{"formula": "GaAl₃As₄", "sg": "Amm2", "case": "neutral Al-on-As antisite defect (Al(As)) (next to 4 Al), vs. pure elements, 32 atoms/cell", "xc": "PBEsol", "formation energy [eV]": 3.66}
{"formula": "(110) FeNi₂ surface", "sg": "I4/mmm", "case": "7.1 Å thick film", "xc": "PBE", "average nearest-neighbor distance [Å]": 2.461, "film thickness measured between the outermost atomic centers [Å]": 5.351, "shortest interatomic distance [Å]": 2.454}
{"formula": "CaCu5", "sg": "P6/mmm", "xc": "PBEsol", "volume per atom [Å³/atom]": 14.5}
{"formula": "(112̄0) InAlO₃ surface", "sg": "R3m", "case": "8.1 Å thick film", "xc": "WC", "remark": "doubtful: it includes the strain energy of another functional's geometry", "surface energy [J/m^2]": 1.51}
{"formula": "(100) Ti₂CSi surface", "sg": "Pmn2₁", "case": "7.5 Å thick film", "xc": "PBEsol", "remark": "doubtful: it includes the strain energy of another functional's geometry", "surface energy [J/m^2]": 2.38}
{"formula": "(111) antifluorite Li₂S surface", "case": "13.2 Å thick film", "xc": "revPBE+D3(BJ)", "remark": "doubtful: it includes the strain energy of another functional's geometry", "surface energy [J/m^2]": 0.78}
{"formula": "(100) GeSiO₄ surface", "sg": "Pmn2₁", "case": "5.6 Å thick film", "xc": "revPBE+D3(BJ)", "theoretical band-gap energy [eV]": 2.83}
{"formula": "In₂Te₃", "sg": "Immm", "case": "neutral vacancy on the Te sublattice (V(Te)) (site 1 of 4), 30-atom simulation cell, In-rich chemical potentials", "xc": "PBEsol", "remark": "doubtful: it includes the strain energy of another functional's geometry", "formation energy [eV]": 0.80}
{"formula": "LaIrGe₃", "sg": "I4mm", "case": "In replacing Ge (In(Ge)) (5-fold site), site fraction 1/15", "xc": "r2SCAN", "density of electronic states g(E) within roughly 0.4 eV on either side of the Fermi level [states/eV per atom]": 0.307}
{"formula": "rock-salt ZrC", "sg": "Fm-3m", "case": "(110) surface, 11.6 Å film", "xc": "PBEsol", "surface energy [J/m^2]": 3.53, "experiment": "ZrC (Fm-3m): mean surface energy 0.9 J/m²"}
{"formula": "(112̄0) Sc₃AlN₄ surface", "sg": "R3̄m", "case": "4.7 Å thick film", "xc": "PBEsol", "surface energy [J/m^2]": 3.14}
{"formula": "ZrSnS₄", "sg": "P3̄m1", "case": "neutral S-on-Sn antisite defect (S(Sn)), vs. pure elements, 24 atoms/cell", "xc": "PBEsol", "remark": "doubtful: it includes the strain energy of another functional's geometry", "formation energy [eV]": 2.82}
{"formula": "CuAu₂", "sg": "C2/c", "xc": "PET-MAD-S 1.6 (machine-learned potential)", "volume per atom [Å³/atom]": 15.9}
{"formula": "YInN₂", "sg": "P4/mmm", "xc": "PBEsol", "cell parameter a [Å]": 3.370, "lattice parameter c [Å]": 4.768, "calculated density [g/cm³]": 7.107, "average nearest-neighbor distance [Å]": 2.383, "shortest interatomic distance [Å]": 2.383}
{"formula": "NiAs-type CrTe", "sg": "P63/mmc", "case": "(11-20) surface, 6.1 Å film", "xc": "PBEsol", "surface energy [J/m^2]": 0.71}
{"formula": "(100) Fe₂Ni surface", "sg": "C2/m", "case": "12.3 Å thick film", "xc": "PBEsol", "electron work function [eV]": 5.02}
{"formula": "CsCl-type KCl", "case": "S replacing Cl (S(Cl)), site fraction 1/16", "xc": "LDA", "remark": "doubtful: differences from other cells or methods may come from unequal k-meshes, smearings or other settings", "maximum spin magnetic moment on a single atom [μB]": 0.855}
{"formula": "B1 YN", "xc": "PBE", "cell parameter a [Å]": 4.905, "calculated density [g/cm³]": 5.794, "average nearest-neighbor distance [Å]": 2.452, "average distance from Y to its 6 nearest neighbors [Å]": 2.452, "experiment": "a = 4.894 Å (B1), density 5.9 g/cm³ (cubic, theoretical density)"}
{"formula": "Sc₂InN₃", "sg": "P3̄m1", "case": "O replacing N (O(N)) (next to 3 In and 3 Sc), site fraction 1/12", "xc": "PBEsol", "remark": "doubtful: it includes the strain energy of another functional's geometry", "substitution energy E_sub [eV]": -2.35}
{"formula": "YAu₄Ag", "sg": "F4̄3m", "case": "neutral Y-on-Au antisite defect (Y(Au)), 24-atom supercell", "xc": "LAK", "density of electronic states g(E) within roughly 0.4 eV on either side of the Fermi level [states/eV per atom]": 0.399}
{"formula": "(112̄0) Al₂CS surface", "sg": "P3m1", "case": "3.5 Å thick film", "xc": "HSE06@PBE", "theoretical direct gap Eg,dir [eV]": 3.064}
{"formula": "(110) rock-salt NiH surface", "case": "15.8 Å thick film", "xc": "PET-OMat-S (machine-learned potential)", "surface energy [J/m^2]": 1.50}
{"formula": "HfZrGe2O8", "sg": "I-4m2", "xc": "MS2", "remark": "doubtful: it includes the strain energy of another functional's geometry", "formation energy per atom [eV/atom]": -2.61}
{"formula": "(0001) InGaO₃ surface", "sg": "R3̄", "case": "4.7 Å thick film", "xc": "PBE+D3(BJ)", "remark": "doubtful: it includes the strain energy of another functional's geometry", "surface energy [J/m^2]": 1.45}